Computed values

Si_3≡C• defect near the interface of SiO₂ on the polar faces of 4H-SiC, 0.8 Å into the 4H-SiC from interface 2, the C face, (000-1), of 4H-SiC against SiO2, total charge +1, reaction: C-H → bare C + H in a nearby bond; HISS (remark: one path at one site in one model; the bonds that change differ from those named; the same calculation in HSE06 missed its lab check); energy of the transition state relative to the neutral passivated site alone and a hole at the valence edge of 4H-SiC: 3.15 eV; energy of the final state relative to the neutral passivated site alone and a hole at the valence edge of 4H-SiC: 1.93 eV
dangling bond of C3≡Si• type near the Al₂O₃/4H-SiC(0001) interface, 0.8 Å into the 4H-SiC from interface 1, the Si face, (0001), of 4H-SiC against Al2O3, total charge +1, reaction: Si-H → bare Si + H in a nearby bond; r2SCAN (remark: one path at one site in one model; the same calculation in HSE06 missed its lab check); energy of the transition state relative to the neutral passivated site alone and a hole at the valence edge of 4H-SiC: 2.68 eV